r2SCAN-D4/SMD//B3LYP-D4 run on aqueous oxidation of the Si-Si bond of Si(OSiH3)(SiH3)(OH)-SiH3 (a cluster model of silicon with oxygen) by peracetic acid, with 3 extra water molecules treated explicitly, 1 mol L⁻¹ etchant, oxidation via a multistep mechanism (remark: this method missed its lab check; no saddle was found, so a constrained structure stands in for it) finished: Gibbs energy of the first transition state relative to the separated reactants (Si-O forms, 25 °C) = 55.1 kJ/mol
ωB97M-V/SMD//B3LYP-D4 run on H3O⁺-assisted cleavage of the Si-Si bond in the silicon model cluster SiH2F-SiH3 by HF in water, 3 additional explicit water molecules, 1 M preassociated etchant, associative pathway (remark: this method missed its lab check; in ωB97M-V/SMD it lies below a neighboring minimum, so is no barrier from that side) finished: Gibbs energy of the first transition state relative to the separated reactants (Si-F forms and H transfer, 25 °C) = 41.9 kJ/mol
ωB97M-V/SMD//B3LYP-D4 run on H3O⁺-assisted cleavage of the Si-Si bond in the silicon model cluster Si(SiH3)2F-SiH3 by HF in water, 3 additional explicit water molecules, 1 M preassociated etchant, associative pathway (remark: this method missed its lab check; in ωB97M-V/SMD it lies below a neighboring minimum, so is no barrier from that side) finished: Gibbs energy of the first transition state relative to the separated reactants (Si-F forms and 2 H transfers, 25 °C) = 53.4 kJ/mol
LC-ωPBE-D3(BJ)/SMD//B3LYP-D4 run on Si-C scission of SiF3-CF3 by undissociated HF in water, modelling a low-k film before or after plasma exposure, plus 3 explicit H2O, etchant conc. 1 M, proceeding associatively (remark: this method missed its lab check; no saddle was found, so a constrained structure stands in for it; in ωB97M-V/SMD it lies below a neighboring minimum, so is no barrier from that side) finished: Gibbs energy of the first transition state relative to the separated reactants (Si-F forms and 2 H transfers, 25 °C) = 32.4 kJ/mol